Computed values

At the PBEsol level, Zn at the Σ3(111)[1-10] coherent twin boundary in fcc Rh (1.33 solutes per nm² of boundary) (remark: the same calculation in r2SCAN missed its lab check) shows a segregation energy from its most stable site in bulk Rh (negative if bound) (most stable site) of -0.11 eV.